bismuth antimonide BiSb in R3m, (11-20) slab, film 4.4 angstroms in thickness
functional: LAK
remark: doubtful: it includes the strain energy of another functional's geometry
surface formation energy: 0.14 J/m2